First-principles data

According to HSE06@PBE, ordered In0.25Ga0.75Se (space group No. 8) has a theoretical Eg of 1.22 eV.
According to PBEsol, TiIr3Al8 (space group No. 65) has a near-Fermi-level density of states (DOS, window half-width ≈ 0.4 eV) of 0.371 states/eV per atom.
At the PBE level, ScInO3 (space group R32) (-1.5% biaxial strain in the (0001) plane) shows a strain perpendicular to the (0001) plane of 1.465 %.
According to GLLB-SC, W2TeO9 (space group Cmmm) (remark: doubtful) has a harmonic mean of the directional hole effective masses of 1.822 m0.
At the PBE level, YIn2GaO6 (space group R3) (on the lattice of BiIn2GaO6) shows a bulk modulus of 126 GPa.
At the r2SCAN level, a sheet of MoSSe (+2% biaxial strain in its plane) shows a wavenumber of the lowest-lying optical phonon at the Brillouin zone centre (negative if imaginary) of 126.4 cm^-1.
At the PBEsol level, VNiSi (space group No. 216) shows a near-Fermi-level density of states (DOS, window half-width ≈ 0.2 eV) of 1.345 states/eV per atom, an average electron speed at the Fermi level of 1.307 10⁵ m/s, a spin polarisation near the Fermi level of 84.97 % and a maximum site-projected spin moment of 0.760 Bohr magnetons.
According to r2SCAN+rVV10, Mg2LaNi9 (space group No. 166) (remark: doubtful) has a total magnetic moment per atom of 0.26 Bohr magnetons per atom.